compound & space group & system & theory & remark & result \\
\hline
intermediate of the gas-phase ligand exchange Sc(Me-amd)Cp2 + AlH3 → ScH(Me-amd)Cp + AlH2Cp & - & singlet, with both the old and the new bonds; Me-amd: N,N'-dimethylacetamidinate & PW6B95-D3(BJ)//ωB97X-D3(BJ) & not checked against measurements & enthalpy relative to the separated reactants at 298 K -49.0 kJ/mol \\
hydroxylated monoclinic HfO2(-111), with 2.3 terminal OH and 2.3 bridging OH per nm² & - & O atom (in COS; bonded to C, and to Hf of the surface; accepting an H bond from O) of reacted COS (turned into CHO2S (with OH from the slab, on Hf)), coverage 0.76 per nm² & PBEsol ΔSCF on r²SCAN+rVV10 geometries & not checked against measurements; other products may be lower & O 1s core-level shift (CLS) from the line of O bound to C in gas-phase COS -2.90 eV \\
short-circuited MoN(0001)/Zn₀.₆₇Mg₀.₃₃O(0001)/MoN(0001) capacitor with a wurtzite film and Mo-terminated electrodes & - & 8 cation planes thick, ordered alloy with zigzag chains of the rarer cation, NiAs-type MoN strained to fit the film, single domain, planes counted from the interface that the polarization points away from & r²SCAN+rVV10 & not checked against measurements; an interface reacted & N(EF) in cation plane 7 0.019 per eV per cation; N(EF) in cation plane 8 0.045 per eV per cation \\
CH₂CH(CH)O* on Ir(100) & - & - & r²SCAN+rVV10//rev-vdW-DF2 & the same calculation in rev-vdW-DF2 missed its lab check & formation energy relative to CH₄(g), H₂O(g) and H₂(g) 2.47 eV \\
polar orthorhombic Hf₀.₅Zr₀.₅O₂ with Ti substituting for 12.5% of the cations & - & (111) epitaxial film, -2% biaxial strain, alloy modeled by one Hf₁₄Zr₁₄Ti₄O₆₄ SQS & r²SCAN+rVV10 & not checked against measurements & a lattice parameter 5.181 angstrom; b-axis lattice parameter 4.962 angstrom; cell length c 5.002 angstrom \\
β-Si₃N₄ & - & carbon-for-silicon substitution (CSi), net spin moment: 1 μB for charge +1, 0 μB for charge 0 & HISS & such values missed their lab check & relaxation energy in charge state 0, from the equilibrium geometry of charge state +1 1.74 eV \\
amorphous-phase HfF₄ & - & reaction HfH3* + F* + SiH4(g) → HfH4* + SiH3F(g) at a top Hf atom (originally bonded to 6 F), lateral cell area of 1.39 nm² & ωB97M-V//r²SCAN+rVV10 & not checked against measurements; includes a rearrangement of the surface; one site of one small amorphous model & reaction energy of the ligand's uptake 0.99 eV \\
Ga on Hf's site near the interface of amorphous HfO2 on amorphous InGa3Zn2O8 & - & 2.6 Å into the amorphous HfO2 from interface 2, at a site bonded to 6 O & HSE06 & one site in one model & total spin magnetic moment (q = -1) 0.00 Bohr magnetons; nearest-neighbor distance of the Ga atom, to O, charge state -1 1.884 angstrom; Q(Ga) from IAO analysis, charge state -1 1.07 e \\
amorphous InGaZnO₄ quenched at 3 K/ps & - & O atom (bonded to 3 In and 1 Ga; to 2 In and 1 Ga without the defect; 2.58 Å from the defect) at an O vacancy with one H 4.4 Å away (charge +1; as H on metal; the missing O was bonded to 2 Ga and 1 Zn; the metals nearest to the vacant site are Ga at 1.8 Å, Ga at 2.0 Å, Zn at 2.7 Å, Zn at 2.9 Å and Zn at 3.2 Å) & LAK on r²SCAN geometries & such values missed their lab check; a learned potential made the glass & ¹⁷O quadrupole coupling constant (C_Q) 3.15 MHz \\
a free-standing (001) film of 6 cation layers cut from tetragonal (P42/nmc) Hf0.5Zr0.5O2 & - & indexed on a 3.6 × 3.6 × 5.2 Å cell, Hf and Zr in alternate planes, with 2 HF taken up on each face per 26 Å² cell & LDA on r²SCAN+rVV10 geometries & not checked against measurements; the bare film is only metastable; it may have no barrier to the lower form; only metastable & ΔE_ads per HF vs. the bare slab (exothermic if negative) -2.053 eV \\
amorphous In-Ga-Zn oxide (In:Ga:Zn = 5:1:3) & - & O atom (neighbours Zn at 2.02 Å (which has 4 O), In at 2.04 Å (4 O), Zn at 2.13 Å (4 O), In at 2.23 Å (6 O); 2.51 Å from the defect) at an O vacancy (charge +2; the missing O was bonded to 2 In and 2 Zn; nearest metals In at 2.1 Å, Zn at 2.2 Å, In at 2.6 Å, Zn at 2.8 Å and In at 3.4 Å) & r2SCAN & not checked against measurements; a learned potential made the glass; without the cell's charged background, about 0.2 eV higher per unit of positive charge; with the core hole its sign may differ & ΔEB(O 1s, initial state) with respect to the pristine-film O average 0.81 eV; initial-state oxygen 1s core-electron binding energy minus that of the same atom without the defect 0.73 eV \\
tetragonal SrTiO₃ & I4/mcm, tetragonal & complex formed by a magnesium-for-titanium substitution and hydrogen at an interstitial site (Mg_Ti–Hᵢ), charge 0, spin 1/2, about C1 symmetry, nucleus: Mg with 6 O at 1.96 to 2.09 Å and 1 H at 2.00 Å, part of the defect, 2.05 Å from the atom with the most spin & DD-PBE0 on HSE06 geometries & this charge is never the stable one; some of the distortion may be the host's own & CQ(²⁵Mg) -1.57 MHz; Voronoi spin population of the atom -0.004 electrons \\
the gas-phase oxidative addition Ir(hfac)(CO)2 + Si2H6 → Ir(SiH3)2(hfac)(CO)2 & - & hfac: hexafluoroacetylacetonate & transition-state theory with Eckart tunneling on ωB97M-V//ωB97X-D3(BJ) & this method missed its lab check on rates; may be far slower at low pressure & log10 P_rxn (per collision, T = 100 °C, high-pressure limit) -15.8; log10 P_rxn (per collision, T = 200 °C, high-pressure limit) -13.6; log10 P_rxn (per collision, T = 300 °C, high-pressure limit) -12.2; log10 P_rxn (per collision, T = 400 °C, high-pressure limit) -11.2 \\
reaction Co(CH3CH(CH3)NCHCHNC(CH3)CH3)(iPr-dad)* → Co(iPr-dad)* + CH3CH(CH3)NCHCHNC(CH3)CH3* on Al/Co-terminated CoAl(110) & - & iPr-dad: 1,4-diisopropyl-1,4-diazabutadiene & harmonic transition-state theory on optB88-vdW//rev-vdW-DF2 & the same calculation in rev-vdW-DF2 missed its lab check on barriers; the barrier may be far too high, as the path may not begin at the reactant's lowest pose & common logarithm of the rate constant of the back reaction in s⁻¹ per site, at 300 °C and unit coverages 3.0 \\
reaction Rh(acac)(CO)2* → Rh(CH3C(O)CHC(CH2)O)(CO)2* + H* on Rh(100) & - & acac: acetylacetonate & optB88-vdW//rev-vdW-DF2 & this method puts whole depositions too far uphill & surface reaction energy ΔE, each adsorbate in its own cell -0.08 eV \\
In₂O₃ (amorphous) & - & O atom (bonded to 3 In; 3.07 Å from the defect) at interstitial H (charge +1; as a hydroxyl; nearest metals In at 2.6 Å, In at 2.7 Å, In at 2.7 Å, In at 2.9 Å and In at 2.9 Å) & LAK on r²SCAN geometries & such values missed their lab check; a learned potential made the glass & ¹⁷O quadrupole coupling constant (C_Q) 5.02 MHz \\
SiHCl3 adsorbed on Ni/Si-terminated NiSi(111) precovered with 1.9 (EtCp) per nm² & - & 1.54 nm² cell & optB88-vdW//rev-vdW-DF2 & the same calculation in rev-vdW-DF2 missed its lab check on clean surfaces; the clean surface's cell may differ in width & ΔΔE_ads vs. clean surface (positive = weaker binding) -0.19 eV \\
(2×2)-O/Ru(0001) (0.25 ML, hcp hollow) & - & C atom (bonded to H and 2 C, and to Ru of the surface; one of 2 alike) of intact adsorbed NiCp2, adsorbed at an areal density of 0.99/nm² & r²SCAN ΔSCF on r²SCAN+rVV10 geometries & its lab check passed, but had no case like this; partly dissociated, with a bond stretched by over 18% & C 1s BE (vs. EF, one-point calibration to experiment) 283.31 eV \\
amorphous phase of GeS₂ & - & one H2O molecule, at the transition state in the bottleneck of one simulation cell, centered 2.97 Å from the nearest atom of the unperturbed glass, shortest contact H···S 2.76 Å & r²SCAN+rVV10 & a learned potential made the glass; what the saddle joins is unconfirmed; the top is approximate, as no saddle converged & harmonic wavenumber ν̃ of the highest-frequency guest mode in a rigid glass matrix 3850 cm⁻¹; 2nd highest harmonic frequency from the guest-only partial Hessian 3750 cm⁻¹; 3rd highest harmonic frequency of the guest (host atoms fixed) 1590 cm⁻¹; 4th highest guest harmonic frequency in the frozen-host approximation 200 cm⁻¹; 5th highest guest harmonic frequency in the frozen-host approximation 150 cm⁻¹; 6th highest guest harmonic frequency in the frozen-host approximation 140 cm⁻¹ \\
bare RuAl(110) & - & ordered monolayer of the alkyne C10H18 (R-C≡CH → RCC* + ½ H2, R = octyl), 5.32 molecules per nm², 2 per cell & BEEF-vdW on rev-vdW-DF2 geometries & this kind of calculation missed its lab check; r2SCAN+rVV10's magnetism here may be an artefact; such changes were mostly too negative & work function shift ΔΦ on coating -1.19 eV \\
amorphous multicomponent oxide with In, Ga and Zn cations in a mole ratio of 2:3:1 & - & O atom (neighbours Ga at 1.80 Å (which has 4 O), Ga at 1.85 Å (4 O), In at 2.28 Å (5 O); 3.38 Å from the defect) at an O vacancy (charge +2; the missing O was bonded to 1 In and 2 Ga; nearest metals Ga at 2.4 Å, In at 2.5 Å, Ga at 3.4 Å, In at 3.4 Å and Ga at 3.4 Å) & r2SCAN & not checked against measurements; a learned potential made the glass; includes a lasting rearrangement of the glass; without the cell's charged background, about 0.2 eV higher per unit of positive charge; with the core hole its sign may differ & ΔEB(O 1s, initial state) with respect to the pristine-film O average -0.28 eV; initial-state oxygen 1s core-electron binding energy minus that of the same atom without the defect 0.48 eV \\
amorphous multicomponent oxide with In, Ga and Zn cations in a mole ratio of 1:4:1 & - & Ga atom (with a share of the trapped electrons; neighbours O at 1.86, 1.90 and 1.98 Å; nearest metal Ga at 2.37 Å; 1.72 Å from the defect) at an O vacancy holding one H (charge -1; as H on metal; the missing O was bonded to 3 Ga; nearest metals Ga at 1.7 Å, Ga at 1.7 Å, Ga at 1.7 Å, Ga at 3.5 Å and Ga at 3.7 Å) & r2SCAN & such values missed their lab check; a learned potential made the glass; metals trap two of the electrons, and in HSE06 such forms are almost never as stable as charge +1; the sign means little, as η is near 1 & ⁷¹Ga NMR quadrupolar coupling parameter C_Q -30.6 MHz; EFG asymmetry parameter η 0.90 \\
ScAl7N8 & Cm & interstitial Ar, an ordered alloy & r2SCAN & the guest may have taken a host atom's site & nearest-neighbour Ar–Al distance, charge state +3 2.39 angstrom; nearest-neighbour Ar–Al distance, charge state +2 2.39 angstrom \\
NbSi₂ & P6₂22, hexagonal & nickel-for-niobium substitution (NiNb) & optB86b-vdW on r²SCAN geometries & not checked against measurements & solution energy of Ni relative to bulk Ni and bulk Nb 2.32 eV \\